Simulation summary

Crystal & Space group & System & Functional & Phonon frequency at which cumulative κ_lat reaches 50% of the total [cm-1] & Phonon frequency at which cumulative κ_lat reaches 90% of the total [cm-1] \\
\hline
cubic BaSnO3 & Pm-3m & at 600 K & DFT (r2SCAN) & 90 & 292 \\
tetragonal sodium aluminium hydride (NaAlH4) & I4_1/a & at T = 300 K & DFT (r2SCAN) & 96 & 405 \\
orthorhombic NdPS & Pnma & at T = 300 K & DFT (r2SCAN) & 63 & 140 \\
trigonal Mg2Ga2Se3S2 & P-3m1 & at T = 600 K & r2SCAN+rVV10 & 64 & 104 \\
In2CrTe4 & P-3m1 & at 300 K & r2SCAN+rVV10 & 33 & 59 \\
Ca2GeBr6 & P-31m & at 300 K & r2SCAN+rVV10 & 33 & 76 \\
monoclinic Ba2Zn2As2O & C2/m & at T = 300 K & DFT (r2SCAN) & 46 & 104 \\
W3MoS8 & P-6m2 & at 600 K & r2SCAN+rVV10 & 111 & 150 \\
Ba2CrTaO6 & P63/mmc & at 600 K & r2SCAN+U & 64 & 276 \\
monoclinic iridium silicide (Ir4Si5) & P2_1/m & at T = 600 K & DFT (r2SCAN) & 60 & 136 \\
monoclinic Co(VO)2(PO4)2 & P2_1/c & at T = 300 K & r2SCAN+U & 68 & 254 \\
tetragonal Pt4SeS3 & P-4m2 & at T = 300 K & DFT (r2SCAN) & 57 & 121 \\